Simulation summary

compound & symmetry & system & method & remark & ¹⁷O principal hyperfine coupling constant (smallest in magnitude) [MHz] & principal component of A(¹⁷O) with the second-largest magnitude [MHz] & ¹⁷O principal hyperfine coupling constant (largest in magnitude) [MHz] & core-polarization contribution to the ¹⁷O isotropic hyperfine coupling constant [MHz] \\
\hline
monoclinic HfO2 & P21/c, #14 & lutetium at the hafnium position neighboring niobium at the hafnium position, charge +1, spin 1/2, about C1 symmetry, nucleus: O with 3 Hf at 2.03 to 2.16 Å, 2.74 Å from the atom with the most spin & HSE06 hybrid DFT & - & 0.17 & 0.56 & -31.7 & 8.99 \\
HfZrO4 & Pc & Al on Zr's site next to a vacancy of O, polar orthorhombic phase, Hf and Zr in alternate (001) planes, charge 0, spin 1/2, on the O site with 2 Hf and 2 Zr at a mean 2.19 Å, about C1 symmetry, nucleus: O with 2 Hf at 2.04 to 2.17 Å and 1 Zr at 2.11 Å, 3.5 Å from the atom with the most spin & HSE06 hybrid DFT & - & -3.72 & -3.80 & -10.0 & 1.49 \\
tetragonal SrTiO3 & I4/mcm & Ag on Ti's site, charge 0, spin 1/2, about C1 symmetry, nucleus: O with 1 Ag at 1.97 Å, 1 Ti at 2.03 Å and 3 Sr at 2.60 to 2.77 Å, 1.97 Å from the atom with the most spin & HSE06 hybrid DFT & this charge is never the stable one; some of the distortion may be the host's own & -7.66 & -7.72 & -30.3 & 5.79 \\
bixbyite In2O3 & - & silver at the indium position, charge -1, spin 1/2, on the In site with 6 O at a mean 2.19 Å, about C2 symmetry, nucleus: O with 3 In at 2.13 to 2.18 Å and 1 Ag at 2.29 Å, 2.29 Å from the atom with the most spin, mean of 2 alike & HSE06 hybrid DFT & - & -18.6 & -18.7 & -69.2 & 14.3 \\
cubic Y2O3 & - & oxygen self-interstitial neighboring an oxygen self-interstitial, charge -1, spin 1/2, about C1 symmetry, nucleus: O with 1 O at 1.46 Å and 3 Y at 2.21 to 2.39 Å, part of the defect, 5.63 Å from the atom with the most spin & HSE06 hybrid DFT & this charge is never the stable one & 0.09 & 0.18 & -0.35 & 0.06 \\
ZrSiO4 & I41/amd, #141 & phosphorus at the silicon position, charge 0, spin 1/2, about Cs symmetry, nucleus: O with 1 P at 1.52 Å and 2 Zr at 2.28 to 2.31 Å, 2.28 Å from the atom with the most spin & HSE06 hybrid DFT & this charge is never the stable one & 5.50 & 7.30 & 8.19 & -0.01 \\
zircon-type HfSiO4 & - & aluminum at the silicon position neighboring silicon on the hafnium site, charge 0, spin 1/2, about C1 symmetry, nucleus: O with 2 Si at 1.64 to 1.93 Å and 1 Hf at 2.19 Å, 2.48 Å from the atom with the most spin & HSE06 hybrid DFT & a lower, rearranged state exists & -7.34 & -7.36 & -15.2 & 1.74 \\
rutile TiO2 & P42/mnm, #136 & tantalum at the titanium position, charge 0, spin 1/2, about C2v symmetry, nucleus: O with 3 Ti at 1.86 to 2.03 Å, 2.03 Å from the atom with the most spin, mean of 2 alike, the higher in isotropic coupling's size of 2 such & HSE06 hybrid DFT & the defect's images may have set the spin's place & 0.64 & 7.81 & 9.63 & -1.21 \\
alpha-quartz SiO2 & - & gallium at the silicon position neighboring sulfur at the oxygen position, charge 0, spin 1/2, about C1 symmetry, nucleus: O with 1 Si at 1.59 Å and 1 Ga at 1.79 Å, 2.89 Å from the atom with the most spin & HSE06 hybrid DFT & - & -6.17 & -6.38 & -30.2 & 6.26 \\
monoclinic ZrO2 & P21/c, #14 & chlorine at the oxygen position neighboring niobium at the zirconium position, charge 0, spin 1, on the O site with 3 Zr at a mean 2.09 Å, about C1 symmetry, nucleus: O with 3 Zr at 2.15 to 2.24 Å and 1 Nb at 2.24 Å, 2.24 Å from the atom with the most spin & HSE06 hybrid DFT & - & -1.05 & 1.05 & 3.54 & 0.55 \\
zincite (ZnO) & - & bismuth at the zinc position, charge +2, spin 1/2, about C3v symmetry, nucleus: O with 4 Zn at 1.93 to 1.98 Å, 5.3 Å from the atom with the most spin, mean of 3 alike & HSE06 hybrid DFT & - & -2.05 & -2.06 & -4.10 & 0.47 \\
alpha-Al2O3 & R-3c & F on O's site next to Zr on Al's site, charge +1, spin 1/2, about C1 symmetry, nucleus: O with 3 Al at 1.84 to 1.95 Å and 1 Zr at 2.08 Å, 2.08 Å from the atom with the most spin & HSE06 hybrid DFT & - & 4.15 & 4.62 & -8.87 & 2.23 \\
rutile SnO2 & P42/mnm, #136 & nitrogen at the oxygen position neighboring zinc at the tin position, charge +2, spin 1/2, about C1 symmetry, nucleus: O with 1 N at 1.36 Å and 2 Sn at 2.21 to 2.26 Å, 1.36 Å from the atom with the most spin & HSE06 hybrid DFT & - & 6.70 & 8.92 & -38.5 & 10.1 \\
MgO & Fm-3m & N on O's site next to Na on Mg's site, charge 0, spin 1, about C2v symmetry, nucleus: O with 6 Mg at 2.09 to 2.11 Å, 3.01 Å from the atom with the most spin, mean of 2 alike & HSE06 hybrid DFT & - & 0.99 & 1.43 & 1.47 & -0.16 \\
InGaZnO4 & P2/m, #10 & tungsten at the indium position neighboring a fluorine interstitial defect, Ga and Zn ordered in rows, charge +1, spin 1/2, on the In site with 6 O at a mean 2.19 Å, about Cs symmetry, nucleus: O with 1 Zn at 2.05 Å, 1 W at 2.08 Å and 2 In at 2.13 to 2.19 Å, 2.08 Å from the atom with the most spin, mean of 2 alike & HSE06 hybrid DFT & sensitive to the k-mesh & 1.58 & 3.74 & -9.33 & 1.29 \\
β-Ga2O3 & C2/m & N on O's site next to Zn on Ga's site, charge +3, spin 1/2, on the Ga site with 4 O at a mean 1.84 Å and the O site with 3 Ga at a mean 1.91 Å, about Cs symmetry, nucleus: O with 3 Ga at 1.81 to 1.95 Å, 3.04 Å from the atom with the most spin & HSE06 hybrid DFT & - & -1.92 & -2.41 & -7.01 & 0.87 \\